First-principles data

r²SCAN on HSE06 geometries run on alpha-quartz SiO2 (P3221), Tc on Si's site, charge +2, spin 1/2, about C2 symmetry, nucleus: O with 2 Si at 1.58 to 1.63 Å, 4.1 Å from the atom with the most spin, mean of 2 alike finished: quadrupole coupling eQVzz/h of ¹⁷O = -5.26 MHz, net spin on the atom (in its Voronoi cell) = 0.004 electrons